## Ag4BrF2 [P4/mmm]
r²SCAN+rVV10 results
net magnetization: 0.0 Bohr magnetons per atom

## BaSn4O2(BO3)2 [C2/c]
DFT (r2SCAN) results
net magnetization: 0.0 Bohr magnetons per atom

## scandium titanium molybdenum carbide ScTiMo2C4 [P-3m1]
DFT (PBEsol) results
net magnetization: 0.0 Bohr magnetons per atom

## sodium silver bismuth bromide Na2AgBiBr6 [R3]
r²SCAN+rVV10 results
net magnetization: 0.0 Bohr magnetons per atom

## calcium tin telluride CaSnTe2 [P4/mmm]
r²SCAN+rVV10 results
net magnetization: 0.0 Bohr magnetons per atom

## Mo2In7C [P-3m1]
DFT (r2SCAN) results
net magnetization: 0.0 Bohr magnetons per atom

## lithium calcium copper antimonide LiCa2CuSb4 [Pm]
r²SCAN+rVV10 results
net magnetization: 0.0 Bohr magnetons per atom

## Ga3Si2HSe3 [P-3m1]
r²SCAN+D4 results
net magnetization: 0.0 Bohr magnetons per atom

## thallium lead antimonide TlPbSb [P-6m2]
DFT-LDA results
net magnetization: 0.0 Bohr magnetons per atom

## CsCaAuHg3 [P3m1]
DFT (r2SCAN) results
net magnetization: 0.0 Bohr magnetons per atom

## intermetallic LaNi2Al3 [P6/mmm]
DFT (r2SCAN) results
net magnetization: 0.0 Bohr magnetons per atom

## Bi2InTe4I [C2/m]
DFT (r2SCAN) results
net magnetization: 0.0 Bohr magnetons per atom

## indium gallium selenide InGaSe2 [Pmn21]
r²SCAN+rVV10 results
net magnetization: 0.0 Bohr magnetons per atom

## Ga(NH2)F2 [Imm2]
HSE06+D3 results
net magnetization: 0.0 Bohr magnetons per atom

## barium gold germanide Ba2Au3Ge5 [P4mm]
DFT (r2SCAN) results
net magnetization: 0.0 Bohr magnetons per atom

## intermetallic LaPtCd2 [Cmcm]
DFT (r2SCAN) results
net magnetization: 0.0 Bohr magnetons per atom